a-InGaZnO (In:Ga:Zn = 10:1:1), In atom (with a share of the trapped electrons; neighbours O at 2.13, 2.15, 2.18 and 2.59 Å; nearest metal In at 2.91 Å; 4.44 Å from the defect) at interstitial H (charge -1; as a hydroxyl; nearest metals Ga at 2.4 Å, In at 2.4 Å, Zn at 2.6 Å, In at 2.8 Å and In at 3.1 Å) | LAK ΔSCF on r2SCAN geometries (remark: not checked against measurements; a learned potential made the glass; metals trap two of the electrons, and in HSE06 such forms are almost never as stable as charge +1; includes a lasting rearrangement of the glass; without the cell's charged background, about 0.2 eV higher per unit of positive charge) | indium 3d core-level binding energy minus its mean value in the film without defects: -0.20 eV
hafnium zirconate [Pc, No. 7], vacant Hf site (VHf), polar orthorhombic phase, Hf and Zr in alternate (001) planes, charge -1, spin 1/2, about C1 symmetry, nucleus: Hf with 7 O at 2.08 to 2.29 Å, 2.98 Å from the atom with the most spin | hybrid DFT (HSE06) (remark: the state is in doubt; the isotropic part lacks core polarization) | Hf-177 isotropic HFCC: 25.6 MHz | ¹⁷⁷Hf dipolar HFC A_dip (A∥ = A_iso + 2A_dip): 3.72 MHz
dissociation of SnCl₂Br₂ into SnClBr₂ and Cl in the gas phase | PBE0-D3(BJ)//ωB97X-D3(BJ) (remark: not checked against measurements) | bond dissociation energy (BDE) at 0 K: 3.42 eV
InP (F-43m) with C on 3.12% of the In sites (6.1×10²⁰ cm⁻³), periodic array of neutral dopants, at the undoped r2SCAN+rVV10 lattice, site symmetry 3m, no spin-orbit coupling | LAK on r2SCAN geometries (remark: not checked against measurements; another form is close in energy, and other methods may prefer it) | computed centre of gravity of the majority-spin impurity band in the band gap above the top of the valence band: 0.35 eV | computed low-energy edge of the spin-majority impurity band (IB) in the forbidden gap, measured from the VB top: 0.30 eV | computed majority-spin in-gap impurity band maximum above the valence band edge: 0.39 eV | in-gap impurity band filling (majority spin): 100 % | degree of localisation on C of the majority-spin impurity band in the gap: 28 % | contribution of the atoms neighboring C to the majority-spin in-gap impurity band: 21 %